DFT results

Cu2MnSnOSe3 (Cm) by PBEsol → net spin moment 0.6 μB/atom
Ga2BNSb2 (No. 44) by r2SCAN (remark: without LO-TO splitting) → top zone-centre optical mode 862 1/cm
NbRu3 (Pmm2), on the lattice of MoRu3 by OFR2 → DOS near EF (about ±0.2 eV) 1.097 states/eV per atom, average Fermi velocity 3.677 10⁵ m/s
Mg3BN3 (P4/mmm) by MS-PBEl (remark: doubtful) → direction-averaged hole mass mh (harmonic mean) 0.956 m_e
VH (vanadium monohydride) (No. 66), at the lattice parameters of TaH by r2SCAN → average nearest-neighbor distance 1.920 Å, mean V-site bond distance (CN = 4) 1.920 Å
Ba2SSe (No. 166) by PET-OMAD-S (machine-learned potential) → bulk modulus 41 GPa
Be2Cs2PAs (No. 187) by mTASK → direction-averaged hole mass mh (harmonic mean) 0.367 m_e
Hf3Zr3Rh4Cu2 (I4/mmm) by PBEsol → longitudinal sound velocity vl (polycrystalline) 4.555 km s⁻¹, isotropic aggregate VS 2.031 km s⁻¹, Debye temperature from elastic constants 265.8 K
CdHfN2 (R-3m), on the lattice of MgHfN2 by HSE06 → average nearest-neighbor distance 2.195 Å, mean Cd-site bond distance (CN = 6) 2.335 Å
CdHgZn4S6 (P3m1) by HSE06 (remark: without LO-TO splitting) → top zone-centre optical mode 336 1/cm
Zn2HgBeS4 (No. 160), uniaxial [1-100] strain of -0.75% by PBEsol → E_strained − E_unstrained 0.262 meV/atom, uniaxial stress (tension positive) -0.578 GPa
Al2AgCuSe4 (No. 82) by PET-OMAD-S (machine-learned potential) → cell volume per atom 23 Å3/atom